Calculations on C10H8MnN6O4S2 (P-1) with r2SCAN+rVV10 yield a shear modulus of 6.6 GPa, a Young's modulus of 17.6 GPa, a Poisson ratio of 0.33, a density of 1.89 g/cm³, a hydrostatic bulk modulus of 16.4 GPa and a universal anisotropy index of 1.5. Calculations on triclinic C₁₂H₃₂Br₂CuO₁₀ (P-1) with r2SCAN+rVV10 yield an electron effective mass of 9.80 m_e.